Calculated properties

Compound; Symmetry; Case; experimental value; Method; Poisson's ratio (Hill); Longitudinal wave velocity of the polycrystalline aggregate [km s⁻¹]; S-wave velocity of the polycrystalline material [km s⁻¹]; Elastic-constant Debye temperature T_D [K]
Cd1 S1; F-43m, cubic; keeping the CdSe lattice; "unstrained Cd1 S1 (hexagonal, P63mc): Poisson's ratio 0.38 (293 K, polycrystal average from single-crystal data); unstrained Cd1 S1 (hexagonal, class 6mm, P63mc): transverse speed of sound 1800 m/s (piezoelectrically stiffened shear mode v4D); unstrained Cd1 S1 (wurtzite, P63mc): longitudinal speed of sound 4.24 km/s, Debye temperature 219.32 K (from elastic constants)"; r2SCAN; 0.254; 3.750; 2.152; 232.4